Simulation summary

crystal; space group; system; functional; remark; highest zone-center phonon frequency [cm-1]
MnCoNi2; R3m; -; MACE-MPA-0 (machine-learned potential); without LO-TO splitting; 240
GaAlN2; P-6m2; -; MACE-MPA-0 (machine-learned potential); without LO-TO splitting; 615
FeSeS; Pmn2_1; -; PBE; without LO-TO splitting; 396
δ′-niobium nitride; -; (10-10)-plane biaxial strain: -1%; PBEsol; without LO-TO splitting; 680
YSbSe3; Immm; -; MACE-MPA-0 (machine-learned potential); "doubtful: it relaxed to a cell whose proportions differ from the given one's by over 8%; without LO-TO splitting"; 178
WMoSe4; P-6m2; -; PET-OMAD-S+D3(BJ) (machine-learned potential); without LO-TO splitting; 358
WSe3; P-421m; -; PET-OMAD-S (machine-learned potential); "doubtful: it relaxed to a cell whose proportions differ from the given one's by over 8%; without LO-TO splitting"; 346
AuAlF4; Cmmm; -; PBE+D3(BJ); without LO-TO splitting; 615